DFT results

At the r2SCAN+rVV10 level, a Sb atom occupying a Ge lattice site (site 6 of 8) in monoclinic Ge8SSe5Te2 (Pm) (substituted fraction x = 1/16) shows a length of lattice vector a of 8.879 Å, a length of lattice vector b of 3.884 Å, a c-axis length of 12.18 Å, a doped-site bond distance d_avg, averaged over the 3 nearest neighbours of 2.763 Å and a relative change in mean atomic volume of -0.367 %.
At the TM level, hexagonal Y2AuCuSi2 (P-6m2) shows a density of states within about 0.4 eV of the Fermi energy of 0.470 states/eV per atom.